Simulation summary

At the HSE06 hybrid DFT level, MgScRh [#107] (remark: without LO-TO splitting) shows a highest zone-center phonon frequency of 324 cm⁻¹.